Simulation summary

the reaction NH2* → NH* + H* on Rh(111) precovered with 7.9 NH per nm², 1.01 nm² cell
functional: harmonic transition-state theory on optB88-vdW//rev-vdW-DF2
remark: the same calculation in rev-vdW-DF2 missed its lab check on clean surfaces' barriers; the layer rearranges into a higher form than its reference, and a lower one may exist; the barrier may be too high, as the path starts above the reactants' lowest state
log10 of the forward rate constant in s⁻¹ (200 °C): -1.6
log10 of the forward rate constant in s⁻¹ (300 °C): 0.9
log10 of the forward rate constant in s⁻¹ (400 °C): 2.8